Simulation summary

Cs3GdF6 (I4/m) by r²SCAN -> saturation magnetization 0.34 T
Ni3Pt (P4/mmm) by r²SCAN -> saturation magnetization 0.64 T, spin polarisation P(E_F) -74 %; vs observed: Ni0.75Pt0.25 (alloy): saturation moment per atom 0.44 μB
KLiNpBr5 (C2/c) by r2SCAN+rVV10 -> saturation magnetization 0.17 T
Eu6TaO12 (R-3) by r²SCAN -> saturation magnetization 1.51 T, spin polarisation P(E_F) 100 %